{"formula": "HfSHBr", "sg": "R3m", "xc": "GLLB-SC", "harmonic mean of the directional hole effective masses [m₀]": 0.922}
{"formula": "Rb6Tl3As2P", "sg": "C2", "xc": "vdW-DF3-opt1", "remark": "doubtful: the gap is so narrow that the bands may be inverted", "harmonic mean of the directional hole effective masses [m₀]": 0.536}